Calculated properties

formula; system; theory; remark; result
defect complex of C_O and H near the interface of amorphous SiO2 on amorphous InGaZnO4; 1.7 angstroms inside the InGaZnO4 (amorphous) from interface 1; HISS; "one site in one model; a metastable level in HSE06; the passivant doesn't stay bonded at the defect; includes a wider rearrangement of the stack; its depth differs with its charge; the same calculation in HSE06 missed its lab check"; transition level above valence band of amorphous InGaZnO4 (+1/0) 2.99 eV
N_O point defect close to the interface of amorphous Al2O3 on amorphous InGaZnO4; 1.8 Å deep in the a-InGaZnO4 layer measured from interface 2, bonded to 2 In and 2 Zn; HISS; "one site in one model; a metastable level in HSE06; the glass itself may hold the carrier; includes a wider rearrangement of the stack; not converged with the cell's size; an unsure charge correction; the same calculation in HSE06 missed its lab check"; transition level above valence band of amorphous InGaZnO4 (+4/+3) 3.32 eV